Mo$_3$MgS$_4$ (space group P$\bar{1}$, #2) was studied in Boltzmann equation in r2SCAN, where its coherence fraction κ$_C$/(κ$_P$ + κ$_C$) at 300 K from r2SCAN BTE calculations equals 12.59 %, its anisotropy factor κ$_{lat}$(max)/κ$_{lat}$(min) at T = 300 K from the BTE with the r2SCAN meta-GGA equals 1.57, its 300 K lattice thermal conductivity (LTC) in the lowest-κ direction from r2SCAN Boltzmann transport calculations equals 1.76 W/(m·K), its mean phonon Γ/ω at 300 K (r2SCAN BTE) equals 3.66 %, its r2SCAN BTE lattice thermal conductivity at 300 K, averaged over x, y and z equals 2.15 W/(m·K) and its r²SCAN κ$_l$,avg at T = 300 K and grain size d = 20 nm equals 1.1 W/(m·K).
Within Boltzmann equation in r2SCAN, Ca$_3$SiO (space group Pnma, #62) is found to have a coherence fraction κ$_C$/(κ$_P$ + κ$_C$) at 300 K from r2SCAN BTE calculations of 14.82 %, an anisotropy factor κ$_{lat}$(max)/κ$_{lat}$(min) at T = 300 K from the BTE with the r2SCAN meta-GGA of 1.07, a 300 K lattice thermal conductivity (LTC) in the lowest-κ direction from r2SCAN Boltzmann transport calculations of 3.40 W/(m·K), a mean phonon Γ/ω at 300 K (r2SCAN BTE) of 2.52 % and an average lattice thermal conductivity at 300 K (r2SCAN) of 3.5 W/(m·K).
Within Boltzmann equation in r2SCAN, Zn$_4$TeSe$_2$S (space group I$\bar{4}$2m, #121) is found to have a coherence fraction κ$_C$/(κ$_P$ + κ$_C$) at 300 K from r2SCAN BTE calculations of 0.98 %, an anisotropy factor κ$_{lat}$(max)/κ$_{lat}$(min) at T = 300 K from the BTE with the r2SCAN meta-GGA of 1.03, a 300 K lattice thermal conductivity (LTC) in the lowest-κ direction from r2SCAN Boltzmann transport calculations of 12.46 W/(m·K), a mean phonon Γ/ω at 300 K (r2SCAN BTE) of 1.19 % and an average lattice thermal conductivity at 300 K (r2SCAN) of 12.6 W/(m·K).
Hg2GeSe4 (space group I-42m) was studied in Boltzmann equation in r2SCAN, where its coherence fraction κ$_C$/(κ$_P$ + κ$_C$) at 300 K from r2SCAN BTE calculations equals 10.67 %, its anisotropy factor κ$_{lat}$(max)/κ$_{lat}$(min) at T = 300 K from the BTE with the r2SCAN meta-GGA equals 1.09, its 300 K lattice thermal conductivity (LTC) in the lowest-κ direction from r2SCAN Boltzmann transport calculations equals 0.71 W/(m·K), its mean phonon Γ/ω at 300 K (r2SCAN BTE) equals 5.81 % and its average lattice thermal conductivity at 300 K (r2SCAN) equals 0.734 W/(m·K).
Within Boltzmann equation in r2SCAN, orthorhombic YF3 (space group Pnma) is found to have a coherence fraction κ$_C$/(κ$_P$ + κ$_C$) at 300 K from r2SCAN BTE calculations of 12.41 %, a lattice thermal conductivity anisotropy κ$_{max}$/κ$_{min}$ at 300 K (r2SCAN) of 1.57, a κ$_{lat}$ along the lowest-conductivity axis (T = 300 K, r²SCAN) of 3.18 W/(m·K), a mean phonon Γ/ω (r2SCAN, 300 K) of 2.5 % and a r2SCAN BTE lattice thermal conductivity at 300 K, averaged over x, y and z of 4.38 W/(m·K).
MgHgSe2 (space group Pmn21) was studied in Boltzmann equation in r2SCAN, where its coherence fraction κ$_C$/(κ$_P$ + κ$_C$) at 300 K from r2SCAN BTE calculations equals 10.86 %, its anisotropy factor κ$_{lat}$(max)/κ$_{lat}$(min) at T = 300 K from the BTE with the r2SCAN meta-GGA equals 2.29, its 300 K lattice thermal conductivity (LTC) in the lowest-κ direction from r2SCAN Boltzmann transport calculations equals 0.54 W/(m·K), its mean phonon Γ/ω (r2SCAN, 300 K) equals 5.1 % and its r2SCAN BTE lattice thermal conductivity at 300 K, averaged over x, y and z equals 0.89 W/(m·K).
Within Boltzmann equation in r2SCAN+rVV10, TeSe5 (space group C2) is found to have a coherence fraction κ$_C$/(κ$_P$ + κ$_C$) at 300 K from r2SCAN BTE calculations of 6.26 %, an anisotropy factor κ$_{lat}$(max)/κ$_{lat}$(min) at T = 300 K from the BTE with the r2SCAN meta-GGA of 3.50, a 300 K lattice thermal conductivity (LTC) in the lowest-κ direction from r2SCAN Boltzmann transport calculations of 0.82 W/(m·K), a mean phonon Γ/ω at 300 K (r2SCAN BTE) of 2.59 % and an average lattice thermal conductivity at 300 K (r2SCAN+rVV10) of 1.55 W/(m·K).
Within Boltzmann equation in r2SCAN, NaScSi2O6 (space group C2/c) is found to have a coherence fraction κ$_C$/(κ$_P$ + κ$_C$) at 300 K from r2SCAN BTE calculations of 11.92 %, an anisotropy factor κ$_{lat}$(max)/κ$_{lat}$(min) at T = 300 K from the BTE with the r2SCAN meta-GGA of 1.74, a 300 K lattice thermal conductivity (LTC) in the lowest-κ direction from r2SCAN Boltzmann transport calculations of 3.86 W/(m·K), a mean phonon Γ/ω at 300 K (r2SCAN BTE) of 2.08 % and an average lattice thermal conductivity at 300 K (r2SCAN) of 4.86 W/(m·K).